Simulation summary

r2SCAN on HSE06 geometries run on α-Al2O3 (space group R-3c), Ga on Al's site next to Zn on Al's site, charge +1, spin 1, about C1 symmetry, nucleus: O with 2 Al at 1.85 to 1.94 Å, 1 Zn at 1.92 Å and 1 Ga at 2.08 Å, 2.86 Å from the atom with the most spin (remark: HSE06, which gave the structure, may spread the hole too far; in a test radical the isotropic part was over 25% off the all-electron value) finished: a_iso(¹⁷O) = -14.5 MHz, axial component of the ¹⁷O hyperfine tensor, (A∥ − A_iso)/2 = -15.4 MHz
DD-PBE0 on HSE06 geometries run on m-HfO2, Nb substitutional on Hf next to a N substitutional on O, charge +1, spin 1/2, on the O site with 3 Hf at a mean 2.08 Å, about C1 symmetry, nucleus: O with 3 Hf at 2.17 to 2.27 Å and 1 Nb at 2.20 Å, 2.85 Å from the atom with the most spin (remark: this charge is never the stable one) finished: a_iso(¹⁷O) = -7.67 MHz, axial component of the ¹⁷O hyperfine tensor, (A∥ − A_iso)/2 = -3.92 MHz, oxygen-17 quadrupole coupling constant (QCC) = -1.69 MHz, site spin magnetisation (Voronoi-cell integration) = 0.023 electrons
DFT-HSE06 run on baddeleyite (ZrO2), O-site vacancy next to a Mg substitutional on Zr, charge +1, spin 1/2, on the O site with 3 Zr at a mean 2.09 Å, about C1 symmetry, nucleus: O with 1 Mg at 2.19 Å and 2 Zr at 2.21 to 2.31 Å, with the most spin (remark: this charge is never the stable one) finished: a_iso(¹⁷O) = -44.3 MHz, axial component of the ¹⁷O hyperfine tensor, (A∥ − A_iso)/2 = -124 MHz, oxygen-17 quadrupole coupling constant (QCC) = -14.4 MHz, quadrupolar asymmetry parameter η_Q = 0.10, site spin magnetisation (Voronoi-cell integration) = 0.842 electrons, local s-channel spin population (PAW-sphere projection) = 0.012 electrons
PBEsol on HSE06 geometries run on MgO, O-site vacancy next to a Li substitutional on Mg, charge 0, spin 1/2, about C4v symmetry, nucleus: O with 6 Mg at 2.09 to 2.13 Å, 2.09 Å from the atom with the most spin, mean of 4 alike finished: a_iso(¹⁷O) = -18.6 MHz, axial component of the ¹⁷O hyperfine tensor, (A∥ − A_iso)/2 = -3.16 MHz, oxygen-17 quadrupole coupling constant (QCC) = -0.52 MHz, site spin magnetisation (Voronoi-cell integration) = 0.023 electrons